DFT results

Au3Ag in P63/mmc, (0001) slab, 9.6 Å thick layer | DFT (r2SCAN) (remark: doubtful) | DOS within ~0.2 eV of EF: 0.333 states/eV per atom
YbZn2As2 in P-3m1, (11-20) slab, 4.1 Å thick layer | PET-OMat-S (machine-learned potential) | surface energy: 0.63 J/m^2
LaSb in P4/mmm, (110) surface, 11.7 Å film | DFT (r2SCAN) (remark: doubtful) | DOS within ~0.2 eV of EF: 0.410 states/eV per atom
LaNi2BiAs in P4/nmm | DFT (r2SCAN) | formation energy: -0.67 eV atom⁻¹
Mo4S5Se2Te, neutral missing Mo atom (next to 5 S and 1 Te) in a sheet, calculated in a cell of 36 atoms | DFT (r2SCAN) (remark: doubtful) | WF: 5.14 eV
Ta4CoAl in P4/mcc | MACE-MPA-0 (machine-learned potential) | Voigt–Reuss–Hill shear modulus: 80.81 GPa | isotropic Young's modulus in the Voigt–Reuss–Hill (VRH) scheme: 215.7 GPa | C11: 317.9 GPa | C12: 180.1 GPa | C13: 157.4 GPa | C33: 332.3 GPa
MoSi2C3 in P63mc, neutral Si-on-Mo antisite defect, pure-element reservoirs, 48-atom supercell | DFT-PBEsol | ΔEf: -0.42 eV
ZrTi3V8 in P3m1, Hf substituting for Ti (next to 1 Ti, 12 V and 3 Zr), 1 in 9 | DFT-PBEsol | DOS within ~0.4 eV of EF: 1.642 states/eV per atom